Calculations on an O vacancy whose neighbors include 2 N in place of 2 O, near the interface of a-SiO$_2$ on a-InGaZnO$_4$ (distance from interface 2 into the amorphous InGaZnO$_4$: 1.2 Å) with TASK (remark: one site in one model; the glass itself may hold the carrier; the same calculation in HSE06 missed its lab check) yield a thermodynamic charge-state transition energy (0/-2) measured from the valence band top of amorphous InGaZnO$_4$ of 2.05 eV.
Calculations on oxygen vacancy with 2 incorporated hydrogen atoms near the interface of amorphous Al$_2$O$_3$ on amorphous InGaZnO$_4$ (distance from interface 2 into the amorphous Al$_2$O$_3$: 1.4 Å) with TASK (remark: one site in one model; the passivant doesn't stay bonded at the defect; includes a wider rearrangement of the stack; an unsure charge correction; the same calculation in HSE06 missed its lab check) yield a thermodynamic charge-state transition energy (+4/+2) measured from the valence band top of amorphous InGaZnO$_4$ of 1.57 eV.